Q: What does LDA+U give for FeAlRh2O6 [P-6m2]?
A: The twist of the spin spiral, by the generalised Bloch theorem is 758 ° per nm.

Q: What does LDA+U give for Na6Li2Co5MnW6O28 [Cm]?
A: The twist of the spin spiral, by the generalised Bloch theorem is 419 ° per nm.